Simulation summary

[r2SCAN] near-interfacial V_O in an amorphous HfO2/InGaZn4O7 bilayer, both layers amorphous, site in the amorphous HfO2 film, 4.3 Å off interface 1, CN = 3 (Hf) (remark: one site in one model; shallow levels aren't counted; a lower structure may be missing): stable charge state q for any E_F in the a-InGaZn4O7 gap = 2 e
[HISS] an O vacancy with added H and F near the interface of amorphous Al2O3 on amorphous InGaZn4O7, 0.1 Å into the amorphous Al2O3 from interface 1 (remark: one site in one model; shallow levels aren't counted): stable charge state q for any E_F in the a-InGaZn4O7 gap = 2 e